InN [P63/mmc] / r2SCAN / E_f 0.26 eV per atom [lab value: InN (P63mc): formation enthalpy = -4.8 kcal/mol (298 K)]
triclinic SnGa2BaS6 [P1] / r2SCAN+rVV10 / volume 24.1 Å^3/atom
tetragonal DyLiSb2 [P4/nmm] / r2SCAN / −ΔE_rxn for O2 uptake 9.53 eV per molecule / gravimetric O2 uptake in the first step 2.6 %
cubic BiAu2Pm [Fm-3m] / r2SCAN / volume 23.7 Å^3/atom
zavaritskite (bismuth oxyfluoride) / HSE06 / calculated band gap Eg 4.51 eV [lab value: band gap = 3.6 eV (direct)]
trigonal Pd3Li2O7 [P3] / DD-r2SCANH with spin-orbit coupling / calculated band gap Eg 2.98 eV
monoclinic Fe2SrBaO5 [C2] / r2SCAN+rVV10 / largest altermagnetic splitting between spin-up and spin-down bands 0.24 eV / average altermagnetic spin splitting 0.054 eV / E(lowest non-altermagnetic order) − E(lowest altermagnetic order) 4.1 meV per magnetic atom
rhombohedral MgCu2Te2 [R-3m] / r2SCAN+rVV10 / calculated band gap Eg 1.12 eV
orthorhombic silver metavanadate (AgVO3) [Pbcm] / PBE / E_f -1.65 eV per atom
rhombohedral Al2ZrSc [R3m] / r2SCAN / maximum on-site magnetic moment 0.23 Bohr magnetons / magnetic polarization J 0.03 T / modulus of the electron spin polarization P(EF) 4 % / FM stabilisation energy against the most favourable competing order 11 meV per magnetic atom
inverse spinel nickel aluminate [Imma] / PBE / maximum on-site magnetic moment 1.53 Bohr magnetons / magnetic polarization J 0.00 T / FM stabilisation energy against the most favourable competing order -20 meV per magnetic atom
rhombohedral Al2CoNiO6 [R3] / r2SCAN+U / volume 8.8 Å^3/atom
NaLiMn2O5 [P-1] / r2SCAN+U (remark: the magnetic order is undecided) / magnetic moment 0.67 μ_B/atom
tetragonal AuSrF [P4/nmm] / HSEsol / calculated minimum vertical gap between the valence and conduction bands 0.64 eV / calculated band gap including spin-orbit coupling 0.55 eV / volumetric mass density 8.34 g cm⁻³ / signed distance to the hull of all other phases (positive above) 122 meV per atom
tetragonal AlRbI4 [P4_2/nmc] / optB86b-vdW / volume 47.8 Å^3/atom
cubic Zn2IrSc [F-43m] / PBE / volume 15.9 Å^3/atom